DFT results

H:MgZnO2 (Pmc2₁) at [H] = 6.6×10²⁰ cm⁻³, i.e. 1.56% of the O sites (ordered alloy, periodic array of neutral dopants, site beside 2 Mg and 2 Zn, at the undoped r2SCAN lattice, site symmetry m, no spin-orbit coupling) was studied in LAK on r²SCAN geometries (remark: not checked against measurements; another form is close in energy, and other methods may prefer it), where its Fermi energy above the conduction band edge for jellium doping of the pure host to the same electron density equals 0.741 eV.

heavily doped CdTe (F-43m) with 3.12% substitution of Cd by Al ([Al] = 4.5×10²⁰ cm⁻³) (periodic array of neutral dopants, at the undoped r2SCAN+rVV10 lattice, no spin-orbit coupling) was studied in LAK on r²SCAN geometries (remark: not checked against measurements), where its EF − EC (rigid-band approximation, undoped host at the same electron concentration) equals 0.967 eV and its D(EF) for rigid bands of the pure host at matched electron density equals 2e+21 per eV per cm³.

InGaZnO4 (R3m) containing 1.4×10²¹ cm⁻³ of I_O defects (2.78% of O sites) (crystal with Ga and Zn in separate layers, periodic array of neutral dopants, site beside 1 Ga and 3 Zn, at the undoped r2SCAN lattice, no spin-orbit coupling) was studied in LAK on r²SCAN geometries (remark: not checked against measurements), where its EF relative to the CB edge equals 1.302 eV.

Within HSE06 on r²SCAN geometries, AlAs (F-43m) with a substitutional tin concentration of 1.4×10²¹ cm⁻³ (6.25% of the aluminum sublattice) (periodic array of neutral dopants, at the undoped r2SCAN lattice, no spin-orbit coupling) (remark: not checked against measurements) is found to have an EF − EC (rigid-band approximation, undoped host at the same electron concentration) of 0.499 eV and a D(EF) for rigid bands of the pure host at matched electron density of 5e+21 per eV per cm³.

Within TASK on r²SCAN geometries, α-Ga2O3 (R-3c) with Si/(Si+Ga) = 6.25% (2.6×10²¹ cm⁻³) (periodic array of neutral dopants, at the undoped r2SCAN lattice, no spin-orbit coupling) (remark: not checked against measurements) is found to have an EF relative to the CB edge of 1.695 eV.

Ge-doped cubic BN (F-43m) with 3.12% of the B sites substituted (2.7×10²¹ cm⁻³) (periodic array of neutral dopants, at the undoped r2SCAN lattice, no spin-orbit coupling) was studied in HSE06 on r²SCAN geometries (remark: not checked against measurements), where its EF relative to the CB edge equals 0.781 eV.

heavily doped GaSb (F-43m) with 1.56% substitution of Ga by Si ([Si] = 2.7×10²⁰ cm⁻³) (periodic array of neutral dopants, at the undoped r2SCAN+rVV10 lattice, no spin-orbit coupling) was studied in TASK on r²SCAN geometries (remark: not checked against measurements), where its EF − EC (rigid-band approximation, undoped host at the same electron concentration) equals 0.431 eV and its D(EF) for rigid bands of the pure host at matched electron density equals 2e+21 per eV per cm³.

Within r2SCAN, InGaZnO4 (R3m) with W on 6.25% of the Zn sites (7.7×10²⁰ cm⁻³) (crystal with Ga and Zn in separate layers, periodic array of neutral dopants, at the undoped r2SCAN lattice, site symmetry 3m, no spin-orbit coupling) (remark: not checked against measurements) is found to have a Fermi energy above the conduction band edge for jellium doping of the pure host to the same electron density of 1.423 eV.

Within TASK on r²SCAN geometries, heavily doped InSb (F-43m) with 1.56% substitution of In by Si ([Si] = 2.3×10²⁰ cm⁻³) (periodic array of neutral dopants, at the undoped r2SCAN+rVV10 lattice, no spin-orbit coupling) (remark: not checked against measurements) is found to have an EF − EC (rigid-band approximation, undoped host at the same electron concentration) of 0.899 eV and a D(EF) for rigid bands of the pure host at matched electron density of 1.9e+21 per eV per cm³.

Within r²SCAN on r²SCAN+rVV10 geometries, 2H-WSe2 (space group P63/mmc) doped with 2.0×10²¹ cm⁻³ bromine occupying 6.25% of the selenium sites (bulk layered crystal, periodic array of neutral dopants, at the undoped r2SCAN+rVV10 lattice, no spin-orbit coupling) (remark: not checked against measurements; the sampled k-points may miss some valleys) is found to have a Fermi energy above the conduction band edge for jellium doping of the pure host to the same electron density of 0.291 eV.

Within r2SCAN, Si_Mg-doped MgZnO2 (Pmc21) at 12.5% site fraction, 2.6×10²¹ Si/cm³ (ordered alloy, periodic array of neutral dopants, at the undoped r2SCAN lattice, no spin-orbit coupling) (remark: not checked against measurements; the Fermi level is uncertain) is found to have an EF relative to the CB edge of 2.080 eV.

Nb-doped cubic SrTiO3 (Pm-3m) with 6.25% of the Ti sites substituted (1.0×10²¹ cm⁻³) (periodic array of neutral dopants, at the undoped r2SCAN lattice, no spin-orbit coupling) was studied in TASK on r²SCAN geometries (remark: not checked against measurements; forms that distort the whole host were lower), where its Fermi energy above the conduction band edge for jellium doping of the pure host to the same electron density equals 0.140 eV.

Within LAK on r²SCAN geometries, Mo_Mg-doped MgZnO2 (Pmc21) at 6.25% site fraction, 1.3×10²¹ Mo/cm³ (ordered alloy, periodic array of neutral dopants, at the undoped r2SCAN lattice, site symmetry 1, no spin-orbit coupling) (remark: not checked against measurements; another form is close in energy, and other methods may prefer it) is found to have an EF − EC (rigid-band approximation, undoped host at the same electron concentration) of 1.084 eV and a D(EF) for rigid bands of the pure host at matched electron density of 2.3e+21 per eV per cm³.

Within TASK on r²SCAN geometries, InN (space group P63mc) with 1.39% Ge occupancy of the In sites (4.5×10²⁰ Ge atoms per cm³) (periodic array of neutral dopants, at the undoped r2SCAN lattice, no spin-orbit coupling) (remark: not checked against measurements) is found to have an EF relative to the CB edge of 1.177 eV.

Within TASK on r²SCAN geometries, ZnO (P63mc) with Nb on 1.39% of the Zn sites (5.9×10²⁰ cm⁻³) (periodic array of neutral dopants, at the undoped r2SCAN lattice, site symmetry m, no spin-orbit coupling) (remark: not checked against measurements; another form is close in energy, and other methods may prefer it) is found to have a Fermi energy above the conduction band edge for jellium doping of the pure host to the same electron density of 1.149 eV.

Within HSE06 on r²SCAN+rVV10 geometries, Cl-substituted 2H-MoSe2 (P63/mmc, 2.08% of Se replaced, N_Cl = 6.7×10²⁰ cm⁻³) (bulk layered crystal, periodic array of neutral dopants, at the undoped r2SCAN+rVV10 lattice, site symmetry 3m, no spin-orbit coupling) (remark: not checked against measurements; another form is close in energy, and other methods may prefer it) is found to have an EF − EC (rigid-band approximation, undoped host at the same electron concentration) of 0.142 eV and a D(EF) for rigid bands of the pure host at matched electron density of 7.4e+21 per eV per cm³.